{"compound": "In4AgNi2", "space_group": "R-3m, No. 166", "method": "r2SCAN", "density [g/cm³]": 8.157, "mean distance to the nearest neighbour [Å]": 2.640, "lattice constant a [Å]": 4.215, "lattice constant c [Å]": 27.16, "mean distance from the Ag site to its 8 nearest neighbours [Å]": 2.856}
{"compound": "Ga4Co6MoMn", "space_group": "I4/mmm, No. 139", "method": "PBEsol", "density [g/cm³]": 9.224, "mean distance to the nearest neighbour [Å]": 2.474, "lattice constant a [Å]": 4.066, "lattice constant c [Å]": 17.06, "mean distance from the Mo site to its 8 nearest neighbours [Å]": 2.477}
{"compound": "MnMg6As2", "space_group": "P3, No. 143", "method": "PBEsol", "density [g/cm³]": 3.237, "mean distance to the nearest neighbour [Å]": 2.731, "lattice constant a [Å]": 7.064, "lattice constant c [Å]": 8.323}
{"compound": "Pb3BeS3Se", "space_group": "Pmmm, No. 47", "method": "r2SCAN", "density [g/cm³]": 6.925, "mean distance to the nearest neighbour [Å]": 2.688, "lattice constant a [Å]": 3.818, "lattice constant b [Å]": 5.894, "lattice constant c [Å]": 8.586, "mean distance from the Be site to its 6 nearest neighbours [Å]": 2.622}
{"compound": "CdPb4S2Se3", "space_group": "R3m, No. 160", "method": "r2SCAN", "density [g/cm³]": 7.657, "mean distance to the nearest neighbour [Å]": 2.965, "lattice constant a [Å]": 4.238, "lattice constant c [Å]": 51.96, "mean distance from the Cd site to its 6 nearest neighbours [Å]": 2.854}
{"compound": "Fe5BPb2", "space_group": "I4/mcm, No. 140", "method": "r2SCAN", "density [g/cm³]": 9.596, "mean distance to the nearest neighbour [Å]": 2.298, "lattice constant a [Å]": 10.55, "lattice constant c [Å]": 4.379, "mean distance from the Pb site to its 10 nearest neighbours [Å]": 2.924}
{"compound": "MgScCuZn", "space_group": "P42/mmc", "method": "r2SCAN", "density [g/cm³]": 4.814, "mean distance to the nearest neighbour [Å]": 2.811}
{"compound": "CdMg2Ge4O7", "space_group": "R3m, No. 160", "method": "r2SCAN", "density [g/cm³]": 4.287, "mean distance to the nearest neighbour [Å]": 1.989, "lattice constant a [Å]": 3.192, "lattice constant c [Å]": 74.20, "mean distance from the Ge site to its 4 nearest neighbours [Å]": 2.239}
{"compound": "ordered LaAs0.8P0.2", "space_group": "I4/mmm, No. 139", "method": "r2SCAN", "density [g/cm³]": 5.792, "mean distance to the nearest neighbour [Å]": 3.067, "lattice constant a [Å]": 4.365, "lattice constant c [Å]": 30.85, "mean distance from the P site to its 6 nearest neighbours [Å]": 3.071}
{"compound": "AgCuN2C2O2", "space_group": "P-1, No. 2", "system": "P-1 atomic arrangement with 100% mixed pairs", "method": "r²SCAN+D3(BJ)", "density [g/cm³]": 3.899, "mean distance to the nearest neighbour [Å]": 1.411, "lattice constant a [Å]": 5.571, "lattice constant b [Å]": 6.128, "lattice constant c [Å]": 6.503}
{"compound": "SnY4PTe2", "space_group": "Imma, No. 74", "system": "C2/m atomic arrangement with 62% mixed pairs", "method": "r2SCAN", "density [g/cm³]": 5.607, "mean distance to the nearest neighbour [Å]": 3.009, "lattice constant a [Å]": 8.600, "lattice constant b [Å]": 12.18, "lattice constant c [Å]": 8.603}
{"compound": "Cu3MoS4", "space_group": "P-43m, No. 215", "method": "r2SCAN", "density [g/cm³]": 4.251, "mean distance to the nearest neighbour [Å]": 2.302, "lattice constant a [Å]": 5.452, "mean distance from the S site to its 4 nearest neighbours [Å]": 2.322}
{"compound": "C9H14I6N2O4", "space_group": "P21, No. 4", "method": "rVV10", "density [g/cm³]": 3.196, "mean distance to the nearest neighbour [Å]": 1.337, "lattice constant a [Å]": 6.576, "lattice constant b [Å]": 18.44, "lattice constant c [Å]": 8.600, "β of the conventional cell [°]": 103.6}
{"compound": "Sn3Cu", "space_group": "Pm-3m, No. 221", "method": "r2SCAN", "density [g/cm³]": 7.480, "mean distance to the nearest neighbour [Å]": 3.206, "lattice constant a [Å]": 4.533, "mean distance from the Sn site to its 12 nearest neighbours [Å]": 3.206}
{"compound": "ordered Cd0.2Mg0.8S0.6Te0.4", "space_group": "Imm2, No. 44", "method": "r2SCAN", "density [g/cm³]": 3.451, "mean distance to the nearest neighbour [Å]": 2.547, "lattice constant a [Å]": 4.279, "lattice constant b [Å]": 4.287, "lattice constant c [Å]": 29.43, "mean distance from the Mg site to its 4 nearest neighbours [Å]": 2.584}
{"compound": "ordered In0.4Ga0.4Al0.2Sb", "space_group": "C2221, No. 20", "method": "HSE06", "density [g/cm³]": 5.323, "mean distance to the nearest neighbour [Å]": 2.702, "lattice constant a [Å]": 6.302, "lattice constant b [Å]": 31.57, "lattice constant c [Å]": 6.302}
{"compound": "ZnAgCuBr4", "space_group": "P1, No. 1", "system": "P1 atomic arrangement with 50% mixed pairs", "method": "r2SCAN", "density [g/cm³]": 4.774, "mean distance to the nearest neighbour [Å]": 2.415, "lattice constant a [Å]": 7.892, "lattice constant b [Å]": 8.342, "lattice constant c [Å]": 9.867}
{"compound": "Na2AgPS4", "space_group": "I-4", "method": "HSE06", "density [g/cm³]": 2.894, "mean distance to the nearest neighbour [Å]": 2.326, "lattice constant a [Å]": 7.005, "lattice constant c [Å]": 7.320, "mean distance from the P site to its 4 nearest neighbours [Å]": 2.043}
{"compound": "LiNdSe2", "space_group": "R-3m", "method": "PBEsol", "density [g/cm³]": 5.481, "mean distance to the nearest neighbour [Å]": 2.850, "lattice constant a [Å]": 4.133, "lattice constant c [Å]": 18.99, "mean distance from the Li site to its 6 nearest neighbours [Å]": 2.836}
{"compound": "MoHfN2", "space_group": "P4/mmm, No. 123", "method": "PBEsol", "density [g/cm³]": 11.83, "mean distance to the nearest neighbour [Å]": 2.193, "lattice constant a [Å]": 3.101, "lattice constant c [Å]": 4.417, "mean distance from the Hf site to its 6 nearest neighbours [Å]": 2.198}
{"compound": "In5C3As", "space_group": "P63mc, No. 186", "method": "r2SCAN", "density [g/cm³]": 6.582, "mean distance to the nearest neighbour [Å]": 2.317, "lattice constant a [Å]": 3.845, "lattice constant c [Å]": 27.00, "mean distance from the As site to its 4 nearest neighbours [Å]": 2.569}
{"compound": "SnMo2S2Se4", "space_group": "P3m1, No. 156", "method": "rVV10", "density [g/cm³]": 5.657, "mean distance to the nearest neighbour [Å]": 2.594, "lattice constant a [Å]": 3.461, "lattice constant c [Å]": 19.54, "mean distance from the Sn site to its 6 nearest neighbours [Å]": 2.598}
{"compound": "Ti2S3", "space_group": "R-3c, No. 167", "experimental value": "Ti2S3 (cubic, Fd-3m): density = 3.584 g/cm³", "method": "r2SCAN", "density [g/cm³]": 3.571, "mean distance to the nearest neighbour [Å]": 2.447, "lattice constant a [Å]": 6.050, "lattice constant c [Å]": 16.89, "mean distance from the Ti site to its 6 nearest neighbours [Å]": 2.453}
{"compound": "Cd5Pd4", "space_group": "C2/m, No. 12", "method": "r2SCAN", "density [g/cm³]": 10.43, "mean distance to the nearest neighbour [Å]": 2.843, "lattice constant a [Å]": 9.202, "lattice constant b [Å]": 4.083, "lattice constant c [Å]": 8.803, "β of the conventional cell [°]": 107.9}